At the PBEsol on r²SCAN geometries level, one impact of a neutral 14.3 eV Xe atom on bare (111) face of Pt (target at 0 K, bombarded at 45° to the normal, line of incidence 1.09 and 1.00 Å from two Pt atoms in the top surface plane, when the incident particle experiences the largest force) (remark: not checked against measurements; one trajectory, not a mean) shows a system potential energy measured from that of the unperturbed target and the free projectile of 5.54 eV.
According to RPBE on r²SCAN geometries, one impact of a neutral 25 eV Ar atom on Si(100)-(2×1):Br with one Br per dimer Si atom (incident along the normal, on a line that passes 0.93 Å from Br 2.1 Å above the top and 0.70 Å from Si at the top, slab at 0 K, at the moment of the greatest force on the projectile) (remark: not checked against measurements; one trajectory, not a mean) has a system potential energy measured from that of the unperturbed target and the free projectile of 13.29 eV.